Computed values

## monoclinic ZrO2 (space group P21/c), Al on Zr's site next to C on O's site, charge +3, at a 3-fold site of O, C1 symmetry
DFT (r2SCAN) results
mean distance from C to 2 O neighbours (for the defect's C): 1.288 Å
mean distance from Al to 2 O neighbours (for the defect's Al): 1.841 Å
net spin moment: 0 μB

## α-Al2O3 (space group R-3c), C on Al's site next to C on Al's site, charge +2, Ci symmetry
DFT (r2SCAN) results
mean distance from C to 2 O neighbours (for the other of the defect's two C): 1.289 Å
mean distance from C to 2 O neighbours (for one of the defect's two C): 1.289 Å
net spin moment: 0 μB

## monoclinic hafnium oxide, defect pair of a C-on-O substitution and a Mg-on-Hf substitution, C1-symmetric defect at the 3-fold O site, q = +1
DFT (r2SCAN) results
mean distance from C to 2 O neighbours (for the defect's C): 1.430 Å
net spin moment: 1 μB

## α-quartz silica (space group #154), defect pair of a C-on-Si substitution and a F-on-O substitution, charge state -1, C1 symmetry
PBEsol at r2SCAN's lattice results
mean distance from C to 2 O neighbours (for the defect's C): 1.404 Å
bond length F-Si (at the defect): 1.669 Å